LAK on r²SCAN geometries run on SiGe (F-43m) with Mn on 3.12% of the Ge sites (7.3×10²⁰ cm⁻³), ordered alloy, periodic array of neutral dopants, at the undoped r2SCAN lattice, no spin-orbit coupling (remark: not checked against measurements; its carriers are neither clearly free nor bound; the valence band edge is ill-defined) finished: calculated Mn d in-gap level position (majority spin, mean) relative to the valence band maximum = 0.17 eV, calculated lower band edge of the majority-channel Mn d gap level with respect to the VBM = -0.10 eV, calculated top of the majority-spin-channel Mn d defect band in the gap, referenced to the VBM = 0.46 eV, majority-spin in-gap Mn d level occupation = 58 %, share on Mn of the majority-spin Mn d level in the gap = 29 %
harmonic transition-state theory on rev-vdW-DF2 run on transfer of one hydrogen atom from adsorbed Mo(NH3)I2 to the Mo/N-terminated β-Mo2N(001) surface to leave adsorbed Mo(NH2)I2 (remark: this method missed its lab check on barriers; the barrier may be too low, as DFT didn't follow the whole path) finished: log₁₀ of the forward rate constant k_f (s⁻¹) at 200 °C = 3.9, log₁₀ of the forward rate constant k_f (s⁻¹) at 300 °C = 5.5, log₁₀ of the forward rate constant k_f (s⁻¹) at 400 °C = 6.6
HISS run on zinc-blende GaAs (space group F-43m), interstitial Au, net spin 1 μB at charge 0 and 0 μB at charge -1, in a metastable form at charge -1 (remark: one charge is never the lowest (negative U); such values missed their lab check) finished: full width at half maximum of the emission band at 0 K for hole capture at charge -1 = 0.12 eV
r2SCAN run on Pd on Ti's site in amorphous Ru50Ti50, mean over sites (remark: this method missed its lab check; a learned potential made the glass; only 1 site gave a value; sites were chosen for an easy hop of the host's atom) finished: difference in vacancy-mediated diffusion activation energy from Ti self-diffusion, taken as barrier difference less vacancy binding energy = -0.14 eV
PBEsol on rescaled RPBE geometries run on hexagonal Co (space group P6_3/mmc, no. 194), interstitial carbon atom (C_i), ferromagnetic, most stable site, C next to 6 Co, C taken from diamond (remark: the same calculation in RPBE missed its lab check on heats of solution) finished: heat of solution without zero-point correction = 0.66 eV
r²SCAN+rVV10 run on H2 adsorbate on a substrate-free WS2 monolayer, coverage 0.72 per nm², intact finished: net Bader charge of the adsorbate = 0.00 e, VL shift upon adsorption = -0.01 eV
PBEsol on HSE06 geometries run on zircon (ZrSiO4), yttrium-yttrium pair (YZr–YZr), charge -1, spin 1/2, about Cs symmetry finished: integrated spin density summed over all O sites = 1.04 electrons, integrated spin density summed over all Si sites = -0.01 electrons, integrated spin density summed over all Y sites = -0.01 electrons, integrated spin density summed over all Zr sites = -0.01 electrons
rev-vdW-DF2 run on elementary step CH2NH2* + * → CH2* + NH2* on Pt(111) finished: d(C–N) at the transition state for the bond being cleaved = 2.99 Å, transition-state imaginary-mode wavenumber with immobile slab atoms, sign dropped = 174 cm⁻¹, q_Bader(ads) at the TS = -0.08 e, zero-point energy correction to the forward activation energy = -0.19 eV
transition-state theory on PBEsol with r²SCAN+rVV10's prefactor run on one Mn adatom on graphene stretched biaxially by 3% (remark: the same calculation in r2SCAN+rVV10 missed its lab check on barriers; a closer site of lower spin may have been missed) finished: single-path hopping rate in the most favourable direction at 25 °C = 2.4e+10 s⁻¹, single-path hopping rate in the most favourable direction at 100 °C = 6.2e+10 s⁻¹
HSE06 ΔSCF on r²SCAN geometries run on amorphous Ga-Zn oxide (Ga:Zn = 5:1), O atom (neighbours Ga at 1.82 Å (which has 4 O), Ga at 1.85 Å (3 O), Ga at 1.86 Å (5 O); 2.46 Å from the defect) at an O vacancy holding one H (charge -1; as H on metal; the missing O was bonded to 3 Ga; nearest metals Ga at 1.5 Å, Ga at 1.5 Å, Ga at 1.8 Å, Ga at 3.3 Å and Ga at 3.5 Å) (remark: not checked against measurements; a learned potential made the glass; metals trap two of the electrons; without the cell's charged background, about 0.2 eV higher per unit of positive charge) finished: ΔE_B(O 1s) with respect to the pristine-film O average = -0.09 eV
transition-state theory on r²SCAN+rVV10 run on amorphous Si2N2O with 1.7 × 10¹⁴ NH2/cm², 3.4 × 10¹⁴ OH/cm² and 3.4 × 10¹⁴ NH/cm², etch step (*O)Si(OH)3 + H2O(g) + H2O(g) → *OH + H2O(g) + Si(OH)4(g) (H2O breaking the last Si-O back bond, with a second H2O as the proton's relay; once the site has reacted with 2 H2O), at the Si that starts bonded to O at 1.62, O at 1.62, O at 1.63 and O at 1.63 Å, whose 1.62 Å bond breaks, 1.18 nm² cell (remark: this method missed its lab check on barriers; a higher saddle may lie on the way; its edge-sharing tetrahedra may be unusually reactive; one patch of a glass that a learned potential made; one site of one small amorphous model; the products lie above the transition state; the surface is metastable, as it has a lower form) finished: log10(k/s⁻¹) for barrier crossing from the adsorbed state at 25 °C = -4.8, log10(k/s⁻¹) for barrier crossing from the adsorbed state at 250 °C = 1.7, log10(k/s⁻¹) for barrier crossing from the adsorbed state at 600 °C = 5.1
r²SCAN+rVV10 run on a bilayer of SnSSe (S-Sn-Se from the bottom) on ZrS2 with its upper layer shifted 7/12 of the cell's long diagonal from AbC CbA stacking, sites lettered from the bottom, anions in capitals, strained to a common lattice, AbC AcB is at 1/3 (remark: not checked against measurements) finished: E − E(AbC AcB) = 15.76 meV per unit cell, interlayer gap Δz between the interfacial atomic planes = 3.133 Å, Δφ (electrostatic potential in vacuum, above minus below) = 291.7 mV